Relaxed structures from a DFT study of Si3Ge (P-4m2) with O on 6.25% of the Ge sites (7.5×10²⁰ cm⁻³); ordered alloy, periodic array of neutral dopants, at the undoped r2SCAN lattice

They can include metastable forms, forms that only their symmetry keeps from distorting, and reference structures, such as a clean host or a free molecule. Many lattices were held, and may come from another functional.

A doped cell (15 Ge, 1 O and 48 Si atoms), relaxed in r2SCAN on the undoped crystal's lattice:
64
Lattice="0 0 -10.9852 7.7711 7.7711 5.4926 7.7711 -7.7711 -5.4926" pbc="T T T"
Si 7.771 -6.085 -14.987
Si 5.827 -3.866 -12.38
Si 9.715 -3.866 -12.38
Ge 7.771 -7.761 -10.975
Ge 3.879 -3.867 -10.977
Ge 11.664 -3.867 -10.977
Ge 7.771 -3.845 -11
Si 7.771 -5.78 -9.62
Si 3.863 -1.918 -9.573
Si 7.771 -1.922 -9.574
Si 11.679 -1.918 -9.573
Si 3.863 1.94 -9.572
Si 7.771 1.944 -9.574
Si 11.679 1.94 -9.572
Si 5.84 -5.787 -8.273
Si 9.702 -5.787 -8.273
Si 1.943 -1.911 -8.201
Si 5.827 -1.926 -8.231
Si 9.715 -1.926 -8.231
Si 13.599 -1.911 -8.201
Si 1.943 1.934 -8.2
Si 5.827 1.95 -8.231
Si 9.715 1.95 -8.231
Si 13.599 1.934 -8.2
Si 5.841 -3.884 -6.882
Si 9.701 -3.884 -6.882
Si 5.834 0.012 -6.884
Si 9.708 0.012 -6.884
Si 5.842 3.907 -6.882
Si 9.701 3.907 -6.882
Si 1.972 0.011 -6.845
Si 13.57 0.011 -6.845
O 7.771 -7.759 -6.596
Ge 3.892 -3.884 -5.484
Ge 11.65 -3.884 -5.484
Ge 3.908 0.01 -5.464
Ge 7.771 0.011 -5.476
Ge 11.634 0.01 -5.464
Ge 7.771 -4.044 -5.448
Ge 7.771 4.068 -5.447
Si 7.771 -1.988 -4.075
Si 3.896 -1.936 -4.084
Si 11.646 -1.936 -4.084
Si 3.896 1.958 -4.084
Si 7.771 2.011 -4.075
Si 11.646 1.958 -4.084
Si 7.771 6.11 -4.002
Si 5.822 -1.933 -2.735
Si 9.72 -1.933 -2.735
Si 5.823 1.956 -2.735
Si 9.719 1.956 -2.735
Si 1.634 0.012 -1.528
Si 13.908 0.012 -1.528
Si 5.743 0.012 -1.384
Si 9.799 0.012 -1.384
Si 5.827 3.89 -1.395
Si 9.715 3.89 -1.395
Ge 3.668 0.011 -0.022
Ge 7.771 0.01 -0.005
Ge 11.874 0.011 -0.022
Ge 7.771 3.867 -0.015
Si 7.771 5.801 1.365
Si 5.84 5.81 2.713
Si 9.702 5.81 2.713

A doped cell (15 Ge, 1 O and 48 Si atoms), relaxed in r2SCAN on the undoped crystal's lattice:
64
Lattice="0 0 -10.9852 7.7711 7.7711 5.4926 7.7711 -7.7711 -5.4926" pbc="T T T"
Si 7.771 -6.033 -15.216
Si 5.852 -3.918 -12.425
Si 9.69 -3.918 -12.425
Ge 3.915 -3.915 -10.985
Ge 7.771 -3.894 -10.991
Si 7.771 -5.825 -9.571
Si 3.895 -1.946 -9.595
Si 7.771 -1.945 -9.587
Si 11.647 -1.946 -9.595
Si 3.895 1.946 -9.595
Si 7.771 1.945 -9.587
Si 11.647 1.946 -9.595
Si 1.912 -1.9 -8.307
Si 13.63 -1.9 -8.307
Si 1.912 1.9 -8.307
Si 13.63 1.9 -8.307
Si 5.871 -5.859 -8.171
Si 9.671 -5.859 -8.171
Si 5.829 -1.942 -8.239
Si 9.713 -1.942 -8.239
Si 5.829 1.942 -8.239
Si 9.713 1.942 -8.239
Si 5.825 -3.876 -6.883
Si 9.717 -3.876 -6.883
Si 1.946 0 -6.907
Si 5.826 0 -6.891
Si 9.716 0 -6.891
Si 13.596 0 -6.907
Si 5.825 3.876 -6.883
Si 9.717 3.876 -6.883
Ge 7.771 -3.959 -5.487
Ge 3.856 -3.856 -5.493
Ge 0 0 -5.493
Ge 3.877 0 -5.487
Ge 7.771 0 -5.49
Ge 11.665 0 -5.487
Ge 3.856 3.856 -5.493
Ge 7.771 3.959 -5.487
Si 7.771 6.033 -4.231
Si 7.771 -1.974 -4.086
Si 3.853 -1.919 -4.053
Si 11.689 -1.919 -4.053
Si 3.853 1.919 -4.053
Si 11.689 1.919 -4.053
Si 7.771 1.974 -4.086
Si 5.822 -1.949 -2.746
Si 9.72 -1.949 -2.746
Si 5.822 1.949 -2.746
Si 9.72 1.949 -2.746
Si 5.797 0 -1.406
Si 9.745 0 -1.406
Si 5.852 3.918 -1.44
Si 9.69 3.918 -1.44
Si 1.738 0 -1.262
Si 13.804 0 -1.262
O 0 0 0
Ge 3.812 0 -0.006
Ge 7.771 0 -0.003
Ge 11.73 0 -0.006
Ge 3.915 3.915 0
Ge 7.771 3.894 -0.006
Si 7.771 5.825 1.415
Si 5.871 5.859 2.815
Si 9.671 5.859 2.815
